Simulation summary

| Compound | Symmetry | System | Method | Substitution energy [eV] |
|---|---|---|---|---|
| beta-magnesium molybdate | C2/m | Mg-site Cu (site 1 of 2), 1 in 4 | PBEsol | 5.41 |